First-principles data

crystal; system; method; remark; reaction energy (each species adsorbed separately) [eV]
N2H4* dissociation into NH2NH* + H* on the Ir(111) surface at an acac coverage of 1.9 nm⁻²; 1.61 nm² cell, acac: acetylacetonate; optB88-vdW//rev-vdW-DF2; not checked against measurements; 0.00